First-principles data

harmonic transition-state theory on RPBE//rev-vdW-DF2 gives the elementary step NH3* + O* → NH2* + OH* on Ir(211) (remark: the barrier may be too low, as DFT didn't follow the whole path) a log10 of the forward rate coefficient in s⁻¹ per surface site at 200 °C, for unit coverages of the reactants of 5.7, a log10 of the forward rate coefficient in s⁻¹ per surface site at 300 °C, for unit coverages of the reactants of 6.9, a log10 of the forward rate coefficient in s⁻¹ per surface site at 400 °C, for unit coverages of the reactants of 7.7 and a lg(k_rev/s⁻¹) at 300 °C, site-normalised, unit coverages of 5.1.
harmonic transition-state theory on optB88-vdW//rev-vdW-DF2 predicts that scission of surface-bound CH3C(CH)NCHCHNC(CH)CH3 into surface-bound CH3C(CH)NCHCHN and CH3CCH on the Al/Ni termination of NiAl(110) (remark: the same calculation in rev-vdW-DF2 missed its lab check on barriers) has a log10(k1/s⁻¹), forward step, T = 200 °C of -1.5, a log10(k1/s⁻¹), forward step, T = 300 °C of 1.0, a log10(k1/s⁻¹), forward step, T = 400 °C of 2.8 and a lg(k_rev/s⁻¹) at 300 °C, site-normalised, unit coverages of -2.1.
harmonic transition-state theory on optB88-vdW//rev-vdW-DF2 predicts that the reaction SiCl2I* → SiClI* + Cl* on Mo/Si-terminated tetragonal MoSi2(110) (remark: the same calculation in rev-vdW-DF2 missed its lab check on barriers) has a log10(k1/s⁻¹), forward step, T = 200 °C of 12.0, a log10(k1/s⁻¹), forward step, T = 300 °C of 12.1, a log10(k1/s⁻¹), forward step, T = 400 °C of 12.2 and a lg(k_rev/s⁻¹) at 300 °C, site-normalised, unit coverages of 11.8.
harmonic transition-state theory on rev-vdW-DF2 predicts that the CCHCH(O)CCC* fragmentation step giving CCCCHO* + CHC* on an Mo(110) slab (remark: this method missed its lab check on barriers) has a log10(k1/s⁻¹), forward step, T = 200 °C of 9.2, a log10(k1/s⁻¹), forward step, T = 300 °C of 9.9, a log10(k1/s⁻¹), forward step, T = 400 °C of 10.4 and a lg(k_rev/s⁻¹) at 300 °C, site-normalised, unit coverages of 0.4.
harmonic transition-state theory on RPBE//rev-vdW-DF2 gives the reaction Ru(C2H5)Cp(CO)2* → Ru(cyclo[CCHCHCHCH])(C2H5)(CO)2* + H* on Ru(0001) precovered with 7.5 H per nm² (slab area 1.59 × 10⁻¹⁴ cm² per cell) (remark: may be too fast, as any rise to the separated fragments isn't counted) a log10(k1/s⁻¹), forward step, T = 200 °C of 9.1, a log10(k1/s⁻¹), forward step, T = 300 °C of 9.8, a log10(k1/s⁻¹), forward step, T = 400 °C of 10.2 and a log10(sr) at 300 °C, with sr the reactive sticking coefficient without blocking by the layer of -9.7.
harmonic transition-state theory on rev-vdW-DF2 predicts that the reaction Co(tmeda)Cl2* + Si* → Co(tmeda)Cl* + SiCl* on Si-terminated CoSi2(111) (tmeda: tetramethylethylenediamine) (remark: this method missed its lab check on barriers; only an estimate, as no saddle converged) has a log10 of the forward rate coefficient in s⁻¹ per surface site at 200 °C, for unit coverages of the reactants of 8.0, a log10 of the forward rate coefficient in s⁻¹ per surface site at 300 °C, for unit coverages of the reactants of 8.4, a log10 of the forward rate coefficient in s⁻¹ per surface site at 400 °C, for unit coverages of the reactants of 8.8 and a lg(k_rev/s⁻¹) at 300 °C, site-normalised, unit coverages of 0.4.
harmonic transition-state theory on r2SCAN+rVV10//rev-vdW-DF2 gives the reaction Cu(cod)* + O* → Cu(cyclo[CH2CH2CHCHCH2CHCHCH])* + OH* on Cu(111) (cod: 1,5-cyclooctadiene) (remark: the same calculation in rev-vdW-DF2 missed its lab check on barriers; a lower minimum lies just before the saddle) a log10 of the forward rate coefficient in s⁻¹ per surface site at 200 °C, for unit coverages of the reactants of 6.9, a log10 of the forward rate coefficient in s⁻¹ per surface site at 300 °C, for unit coverages of the reactants of 7.9 and a log10 of the forward rate coefficient in s⁻¹ per surface site at 400 °C, for unit coverages of the reactants of 8.6.
harmonic transition-state theory on rev-vdW-DF2 predicts that the surface step CCHCHCHCHC(ads) → CHCHCHC(ads) + CHC(ads) on CsCl-structured RuSi(110) with mixed Ru/Si termination (remark: this method missed its lab check on barriers) has a log10(k1/s⁻¹), forward step, T = 200 °C of -0.8, a log10(k1/s⁻¹), forward step, T = 300 °C of 1.6, a log10(k1/s⁻¹), forward step, T = 400 °C of 3.4 and a lg(k_rev/s⁻¹) at 300 °C, site-normalised, unit coverages of 7.6.
harmonic transition-state theory on optB88-vdW//rev-vdW-DF2 gives CH2* → CH* + H* on Al/Rh-terminated RhAl(110) (remark: the same calculation in rev-vdW-DF2 missed its lab check on barriers) a log10(k1/s⁻¹), forward step, T = 200 °C of 7.2, a log10(k1/s⁻¹), forward step, T = 300 °C of 8.2, a log10(k1/s⁻¹), forward step, T = 400 °C of 9.0 and a lg(k_rev/s⁻¹) at 300 °C, site-normalised, unit coverages of 7.0.
harmonic transition-state theory on rev-vdW-DF2 gives the elementary step Al(CH3)2Cl* + TaBr5* → Al(CH3)2BrCl* + TaBr4* on Al-terminated Al3Ta(110) (remark: this method missed its lab check on barriers; further bonds break past the saddle) a log10 of the forward rate coefficient in s⁻¹ per surface site at 200 °C, for unit coverages of the reactants of 4.0, a log10 of the forward rate coefficient in s⁻¹ per surface site at 300 °C, for unit coverages of the reactants of 5.5, a log10 of the forward rate coefficient in s⁻¹ per surface site at 400 °C, for unit coverages of the reactants of 6.5 and a lg(k_rev/s⁻¹) at 300 °C, site-normalised, unit coverages of -3.2.
harmonic transition-state theory on RPBE//rev-vdW-DF2 predicts that the reaction RhCl* + H* → Rh* + HCl* on Rh(111) (remark: only an estimate, as no saddle converged) has a log10 of the forward rate coefficient in s⁻¹ per surface site at 200 °C, for unit coverages of the reactants of 0.1, a log10 of the forward rate coefficient in s⁻¹ per surface site at 300 °C, for unit coverages of the reactants of 2.8, a log10 of the forward rate coefficient in s⁻¹ per surface site at 400 °C, for unit coverages of the reactants of 4.5 and a lg(k_rev/s⁻¹) at 300 °C, site-normalised, unit coverages of 13.1.
harmonic transition-state theory on rev-vdW-DF2 gives the reaction CH3CH* → CH2CH* + H* on Al-terminated RuAl(100) (remark: this method missed its lab check on barriers) a log10(k1/s⁻¹), forward step, T = 200 °C of 4.8, a log10(k1/s⁻¹), forward step, T = 300 °C of 6.2, a log10(k1/s⁻¹), forward step, T = 400 °C of 7.2 and a lg(k_rev/s⁻¹) at 300 °C, site-normalised, unit coverages of 6.1.
harmonic transition-state theory on optB88-vdW//rev-vdW-DF2 gives the elementary step SiBr2* → SiBr* + Br* over the silicon-terminated (021) facet of C49-phase TiSi2 (axis convention a < c < b) (remark: the same calculation in rev-vdW-DF2 missed its lab check on barriers; the surface itself rearranges) a log10(k1/s⁻¹), forward step, T = 200 °C of 10.5, a log10(k1/s⁻¹), forward step, T = 300 °C of 10.9, a log10(k1/s⁻¹), forward step, T = 400 °C of 11.2, a lg(k_rev/s⁻¹) at 300 °C, site-normalised, unit coverages of 4.7 and a log10 of the reactive uptake coefficient per gas-surface collision at T = 300 °C of 0.0.
harmonic transition-state theory on rev-vdW-DF2 predicts that CH2CH* → C2H2* + H* on Co/Si-terminated CoSi(100) (remark: this method missed its lab check on barriers) has a log10(k1/s⁻¹), forward step, T = 200 °C of -1.0, a log10(k1/s⁻¹), forward step, T = 300 °C of 1.4, a log10(k1/s⁻¹), forward step, T = 400 °C of 3.2 and a lg(k_rev/s⁻¹) at 300 °C, site-normalised, unit coverages of 7.6.
harmonic transition-state theory on r2SCAN+rVV10//rev-vdW-DF2 predicts that the reaction AlH3Cl* → AlH2Cl* + H* on Al-terminated γ-TiAl(110) (remark: the same calculation in rev-vdW-DF2 missed its lab check on barriers; a bond is so stretched that an adsorbate may be little more than its pieces; the slab's lower magnetic state isn't used) has a log10(k1/s⁻¹), forward step, T = 200 °C of 12.3, a log10(k1/s⁻¹), forward step, T = 300 °C of 12.4, a log10(k1/s⁻¹), forward step, T = 400 °C of 12.5 and a lg(k_rev/s⁻¹) at 300 °C, site-normalised, unit coverages of 9.8.